{"formula": "an extra Zn atom in amorphous Ti42C17N41", "case": "relaxed from the largest voids, mean over sites", "xc": "PBEsol on r²SCAN geometries", "remark": "not checked against measurements; a learned potential made the glass", "solution energy with respect to elemental bulk Zn [eV]": 0.35}
{"formula": "F⁻-induced cleavage of the Si-C bond of Si(OH)3-CF3 in water (cluster model of an as-deposited or plasma-treated low-k film)", "case": "extra explicit waters: 3, etchant: 1 M, mechanism: associative", "xc": "ωB97M-V/SMD//B3LYP-D4", "remark": "this method missed its lab check", "G(reactant complex) − G(separated reactants) at 25 °C [kJ/mol]": 4.5, "relative Gibbs energy of TS1 (Si-F formation, 25 °C, separated reactants taken as zero) [kJ/mol]": 12.6, "Gibbs free energy of the intermediate (adduct) relative to the separated reactants at 25 °C [kJ/mol]": -24.2, "Gibbs free energy change ΔG on going from the separated reactants to the second TS (Si–C scission and hydrogen transfer) at 25 °C [kJ/mol]": 43.4, "ΔGPC relative to isolated reactants (T = 25 °C) [kJ/mol]": -87.0}
{"formula": "In-Ga-O in the amorphous phase (In:Ga at. ratio 1:5)", "case": "O atom (neighbours Ga at 1.84 Å (which has 4 O), Ga at 1.89 Å (4 O), In at 2.10 Å (6 O)), non-defective cell, melt-quench realization 2, spectrum broadened by 1 eV, photon energies calibrated using the experimental ZnO peak", "xc": "r²SCAN with half a core hole", "remark": "not checked against measurements; a learned potential made the glass", "O K-edge absorption cross section at the 1st of 3 peaks [Mb]": 1.01, "X-ray absorption cross-section σ at the 2nd of 3 O K-edge peaks [Mb]": 1.16, "oxygen K-edge X-ray absorption cross section at peak 3 of 3 [Mb]": 0.47}
{"formula": "an N dangling bond (backed by two Ga and one Al) with added F near the interface of SiO2 on the polar faces of Al0.25Ga0.75N", "case": "1.1 Å into the Al0.25Ga0.75N from interface 2, the N face, (000-1), of Al0.25Ga0.75N against SiO2", "xc": "r2SCAN meta-GGA", "remark": "one site in one model; a lower structure may be missing; the passivant doesn't stay bonded at the defect; the defect moves or rebonds away from this site; the same calculation in HSE06 missed its lab check", "thermodynamic charge transition level ε(0/-1) referenced to the Al0.25Ga0.75N valence band maximum [eV]": 1.35, "thermodynamic charge transition level ε(-1/-2) referenced to the Al0.25Ga0.75N valence band maximum [eV]": 1.85}
{"formula": "self-standing CeO2(111) film of 5 cationic layers derived from the bulk Fm-3m fluorite structure", "case": "3 HF adsorbed on each surface per 51 Å² cell", "xc": "PBEsol on r²SCAN+rVV10 geometries", "remark": "not checked against measurements; sensitive to the arrangement of H", "magnitude of the vacuum potential step across the slab [eV]": 0.00}
{"formula": "reaction Ru(PhEt)(chd)* → Ru(cyclo[CH2CHCHCHCHCH])(PhEt)* + H* on Ru(10-15) precovered with 5.9 CO per nm²", "case": "1.69 nm² cell, PhEt: ethylbenzene, chd: 1,3-cyclohexadiene", "xc": "harmonic transition-state theory on RPBE//rev-vdW-DF2", "remark": "a bond is so stretched that an adsorbate may be little more than its pieces; an adsorbate's ring lies on the surface, and has nearly left its metal; may be too fast, as any rise to the separated fragments isn't counted; the reactant is unbound in this method, so this means little", "log₁₀ of the forward rate constant kf (s⁻¹) at 200 °C": 6.5, "log₁₀ of the forward rate constant kf (s⁻¹) at 300 °C": 7.5, "log₁₀ of the forward rate constant kf (s⁻¹) at 400 °C": 8.3}
{"formula": "W", "sg": "Im-3m", "case": "platinum atoms randomly occupying tungsten lattice sites, N_defects/N_sites = 3.0/100, static ions, directional average", "xc": "PBEsol + Kubo-Greenwood", "electrical resistivity in the T → 0 limit [uOhm cm]": 23.0, "specific residual resistivity of the defects ρ0/c [μΩ cm per % of sites]": 7.7}
{"formula": "rock-salt MgO", "case": "Mn_Mg center, spin-polarized, total moment 3 μB at charge state +2 and 4 μB at charge state +1", "xc": "HSE06 hybrid DFT", "(2+/+) defect level above the top of the valence band [eV]": 1.64, "(2+/+) defect level below the bottom of the conduction band [eV]": 4.90}
{"formula": "tetragonal SrTiO3", "case": "Mn_Ti center, spin-polarized, total moment 3 μB at charge state 0 and 4 μB at charge state -1", "xc": "DD-r²SCAN", "remark": "depends on the cell's size; may include a distortion of the host itself; such values missed their lab check", "Franck–Condon shift dFC in charge state 0, from the geometry of charge state -1 [eV]": 1.29, "Huang–Rhys factor in charge state 0, starting from the geometry of charge state -1": 33, "accepting-mode phonon energy ħΩ for charge state 0, along the 0/-1 configuration coordinate [meV]": 34, "Franck–Condon shift dFC in charge state -1, from the geometry of charge state 0 [eV]": 1.42, "Huang–Rhys factor in charge state -1, starting from the geometry of charge state 0": 34, "accepting-mode phonon energy ħΩ for charge state -1, along the 0/-1 configuration coordinate [meV]": 37}
{"formula": "antipolar orthorhombic (Pbca) Hf0.5Zr0.5O2 doped with 6.25 cat.% Er, charge-compensated by oxygen vacancies on 1.56% of the O sites", "case": "εxx = εyy = -2% referred to the polar phase's (111) plane, this phase's own lowest-energy orientation, one SQS realization, Hf15Zr15Er2O63", "xc": "r²SCAN+rVV10", "CN_eff(O)": 3.4, "average bond length of O [Å]": 2.128}
{"formula": "bare amorphous InGaZnO4", "case": "etch step *GaF + HF(g) → *GaF-F + H (on 1 O), where F is shared with In (HF splitting its H-F bond; once the site has reacted with 1 HF), at a site with one Ga that starts bonded to O at 1.87, O at 1.89, O at 1.90, O at 1.94 and F at 2.20 Å, 1.16 nm² cell", "xc": "r²SCAN+rVV10", "remark": "one patch of a glass that a learned potential made; the reference surface relaxed to a lower form; the saddle covers only a later part of the step", "zero-point correction to the activation barrier (from the start of the path) [eV]": 0.01, "ΔE_ZPE of the transition state vs. separated reactants [eV]": 0.10}
{"formula": "polar orthorhombic (Pca21) Hf0.5Zr0.5O2 with Ba on 3.12% of the cation sites and compensating vacancies on 1.56% of the O sites", "case": "clamped to the polar phase's (111) plane at -3% biaxial strain, in its own lowest orientation, one quasi-random Zr16Hf15BaO63 cell", "xc": "r²SCAN+rVV10", "CN_eff(Ba)": 6.9, "average bond length of Ba [Å]": 2.570, "CN_eff(Hf)": 6.6, "average bond length of Hf [Å]": 2.106, "CN_eff(Zr)": 6.6, "average bond length of Zr [Å]": 2.123}
{"formula": "Zn/Ge co-substituted wurtzite AlN with cation-site fractions of 12.5% Zn and 12.5% Ge", "case": "fully relaxed Al36Zn6Ge6N48 supercell, one special quasi-random structure", "xc": "HSE06 on r²SCAN+rVV10 geometries", "remark": "this method missed its lab check", "calculated band gap (counting any defect levels) [eV]": 3.42}
{"formula": "WCl5(ads) on Si-terminated t-WSi2(112) (I precoverage = 5.6 nm⁻²)", "case": "surface cell area 1.24 nm²", "xc": "RPBE//rev-vdW-DF2", "remark": "the same calculation in rev-vdW-DF2 missed its lab check on clean surfaces; the surface itself rearranges; the layer rearranges into a higher form than its reference, and a lower one may exist; the layer has a lower arrangement that the search missed; may include a further rebuilding of the surface", "adsorption energy, with more negative values meaning stronger binding [eV]": 1.38}
{"formula": "reaction HI* → H* + I* on Mo(110) precovered with 2.3 acac per nm²", "case": "1.75 nm² cell, acac: acetylacetonate", "xc": "optB88-vdW//rev-vdW-DF2", "remark": "the same calculation in rev-vdW-DF2 missed its lab check on clean surfaces' barriers; the layer has a lower arrangement that the search missed; the saddle is mainly another motion than the bond's breaking", "activation energy from the adsorbed reactant [eV]": 0.58}
{"formula": "CH3C(CH2)NCHCH* → CH2C(CH2)NCHCH* + H* on the Ni/Si-terminated NiSi(010) surface (lattice parameters b < a < c)", "xc": "harmonic transition-state theory on rev-vdW-DF2", "remark": "this method missed its lab check on barriers", "log₁₀ of the forward rate constant kf (s⁻¹) at 200 °C": 5.9, "log₁₀ of the forward rate constant kf (s⁻¹) at 300 °C": 7.0, "log₁₀ of the forward rate constant kf (s⁻¹) at 400 °C": 7.8, "log₁₀(k_−1/s⁻¹), reverse step, per site with θ = 1 for each reacting adsorbate, T = 300 °C": 5.7}
{"formula": "reactant complex of the gas-phase protolysis Ru(Me-amd)2(CO)2 + CH3CH(CH3)OH → Ru(CH3CH(CH3)O)(Me-amd)(CO)2 + HMe-amd", "case": "singlet; HMe-amd: N,N'-dimethylacetamidine, Me-amd: N,N'-dimethylacetamidinate", "xc": "ωB97X-D3(BJ)", "r_H–N (bond formed during the reaction) [Å]": 2.14, "Mayer bond index of the H-N bond that the reaction creates": 0.00}
{"formula": "EtSH adsorbed on zinc-blende ZnS(110), with one H2S for each top Zn, a third of them split into SH and H", "case": "coverage 0.82 per nm², intact", "xc": "HSE06-D3//r²SCAN+rVV10", "remark": "not checked against measurements; at best metastable, as a reacted form is lower in r2SCAN+rVV10", "Ead (negative values indicate attraction to the surface) [eV]": -0.46}
{"formula": "gaseous Mo(CO)(NO)", "case": "name: carbonyl(nitrosyl)molybdenum", "xc": "ωB97M-V//ωB97X-D3(BJ)", "remark": "spin-contaminated", "Mo 5s AO contribution to the excess-electron MO (optimized anion) [%]": 65, "Mo 4d AO contribution to the excess-electron MO (optimized anion) [%]": 8, "fraction of the relaxed anion's excess-electron orbital outside the occupied free-atom shells [%]": 20, "r_rms (added-electron orbital, anion at its optimized geometry) [Å]": 2.3}
{"formula": "dissociation of adsorbed CH3CCH into adsorbed CH3CC and H on the Hf/N-terminated HfN(100) surface", "xc": "RPBE//rev-vdW-DF2", "remark": "not checked against measurements", "reaction energy for separately adsorbed reactants and products [eV]": 0.06}
{"formula": "zinc-blende GaAs", "case": "Sn_Ga–v_As pair, charge +2, atom: Ga with 3 As at 2.40 Å, 2.9 Å from the defect", "xc": "r²SCAN ΔSCF", "remark": "such values missed their lab check, which had only other elements; one k-point can split like atoms by about 0.3 eV", "Ga 2p BE shift vs. pristine crystal [eV]": 0.89, "initial-state component of the gallium 2p XPS chemical shift, referenced to the defect-free host [eV]": 0.98, "final-state contribution to the Ga 2p core-level shift relative to the perfect crystal [eV]": -0.09}
{"formula": "stepped Rh(211) with one Rh atom at a depth of 2.2 Å replaced by H", "case": "H off-centre in the vacancy, vacancy formation energy included", "xc": "rev-vdW-DF2", "height of the hydrogen atom over the uppermost atoms of the pristine surface [Å]": -0.28, "off-center displacement of H [Å]": 2.35, "H–Rh nearest-neighbour distance [Å]": 1.93, "Bader net atomic charge Q(H) [e]": -0.12, "largest atomic displacement in the host lattice [Å]": 0.12}
{"formula": "hydroxylated α-Al2O3(0001), with 15.3 bridging OH per nm²", "case": "band of the O-H stretch of weakly hydrogen-bonded OH bonded to two Al (the lower in wavenumber of 2 such; one mode per cell) at the reacting site before the step O-SiMe3* + ZnEt2 → O-ZnEt* + SiMe3Et (earlier: SiMe3(NMe2) binds at O-H and loses NMe2 as HNMe2), 1.4 nm² cell", "xc": "r²SCAN+rVV10", "remark": "such values missed their lab check in r2SCAN+rVV10; rough for a hydrogen-bonded group", "Morse-corrected vibrational frequency [cm^-1]": 3663}
{"formula": "short-circuited TiN(111)/Al0.67Sc0.33N(0001)/TiN(111) capacitor with a wurtzite film and Ti-terminated electrodes", "case": "8 cation planes thick, ordered alloy with zigzag chains of the rarer cation, rock-salt TiN strained to fit the film, abrupt single-domain model, polarized from bottom to top, with one N vacancy in the outermost layer at the top interface, one per 55 Å², neutral cell, planes counted from the interface that the polarization points away from", "xc": "r²SCAN+rVV10", "remark": "not checked against measurements; the electrode is strained by up to 5.6%", "defect-induced Δ(E_band − EF) in cation plane 1 [eV]": -0.03, "defect-induced Δ(E_band − EF) in cation plane 2 [eV]": -0.09, "defect-induced Δ(E_band − EF) in cation plane 3 [eV]": -0.15, "defect-induced Δ(E_band − EF) in cation plane 4 [eV]": -0.24, "defect-induced Δ(E_band − EF) in cation plane 5 [eV]": -0.34, "defect-induced Δ(E_band − EF) in cation plane 6 [eV]": -0.40}
{"formula": "otherwise clean GaN(10-10)", "case": "reaction SiH4(g) + NH2* → NH(SiH3)* + H2(g) (exchange with a surface group; the molecule's Si atom gives one of its own H atoms to the leaving group, and takes the surface's) at a surface Ga atom, a neighbouring N bears H, 1.32 nm² cell", "xc": "r²SCAN+rVV10", "remark": "not checked against measurements; a higher saddle may lie on the way; the reference surface relaxed to a lower form; the saddle covers only a later part of the step; the surface rearranged as it relaxed", "activation barrier relative to the start of the reaction pathway [eV]": 2.60, "apparent barrier referenced to separated reactants [eV]": 0.36}
{"formula": "Σ5 (210)[001] symmetric tilt grain boundary in L12 Al3Sc", "case": "cutoff 450 eV, 56-site bicrystal, shortest transverse dimension 4.1 Å, GBs spaced 13 Å, strained in tension along the normal at 0 K with transverse lattice vectors frozen", "xc": "DFT (PBEsol)", "remark": "not checked against measurements; usually a few % past an instability", "theoretical tensile strength (peak normal stress) [GPa]": 12.9}
{"formula": "wurtzite BeO", "case": "K_i center", "xc": "DD-RSH-CAM", "remark": "this charge state isn't settled", "closest potassium–oxygen distance, charge state -1 [Å]": 2.10}
{"formula": "In-Zn-O in the amorphous phase (In:Zn at. ratio 1:1)", "case": "O atom (bonded to 2 In and 2 Zn; 2.65 Å from the defect) at an O vacancy with one H 3.4 Å away (charge -1; as H on metal; the missing O was bonded to 3 In and 1 Zn; the metals nearest to the vacant site are Zn at 1.6 Å, In at 1.9 Å, In at 1.9 Å, In at 2.8 Å and In at 3.4 Å)", "xc": "r2SCAN meta-GGA", "remark": "not checked against measurements; a learned potential made the glass; it may ionize in a larger cell; metals trap two of the electrons, and in HSE06 such forms are almost never as stable as charge +1; without the cell's charged background, about 0.2 eV higher per unit of positive charge; with the core hole its sign may differ", "initial-state O 1s core-level binding energy shift relative to the O average in the defect-free film [eV]": 0.05, "O 1s binding energy shift in the initial-state approximation, relative to the same atom without the defect [eV]": -0.04}
{"formula": "α-quartz SiO2", "sg": "P3221", "case": "Zr on Si's site next to interstitial H, net spin 0 μB at charge +1 and 1 μB at charge 0", "xc": "DD-r²SCAN", "remark": "one charge is never the lowest (negative U); such values missed their lab check", "photon energy of vertical emission on electron capture at charge +1, if radiative [eV]": 1.87, "Franck-Condon photoionization energy for electron release from charge 0 [eV]": 4.72, "vertical luminescence energy for valence-band hole capture, initial defect charge 0 [eV]": 5.86, "vertical photoionization energy for hole emission from charge state +1 [eV]": 8.71}
{"formula": "tetragonal (P42/nmc) ZrO2 with Ba on 3.12% of the cation sites and W on 3.12% of the cation sites", "case": "stress-free, one quasi-random Zr30BaWO64 cell", "xc": "DFT-LDA", "remark": "not checked against measurements", "minimum pseudocubic lattice parameter [Å]": 5.055, "median of the three pseudocubic lattice parameters [Å]": 5.071, "longest cell edge in the pseudocubic setting [Å]": 5.146}
{"formula": "protonolysis reaction SiCl3F(g) + HCl(g) → SiCl4(g) + HF(g)", "xc": "CCSD(T)//ωB97X-D3(BJ)", "remark": "the same calculation in ωB97M-V missed its lab check on activation energies", "activation enthalpy ΔH‡ at 298 K for the singlet pathway from isolated reactants [kJ/mol]": 187.7}
{"formula": "β-Si3N4", "case": "H_i–H_i pair, total spin moment of 1 μB in the -1 charge state and 0 μB in the -2 charge state, with a metastable structure in the -2 charge state", "xc": "r2SCAN meta-GGA", "remark": "one charge is never the lowest (negative U); the pair isn't bound at some charges; this method missed its lab check", "(-/2-) defect level above the top of the valence band [eV]": 4.81, "(-/2-) defect level below the bottom of the conduction band [eV]": 0.18}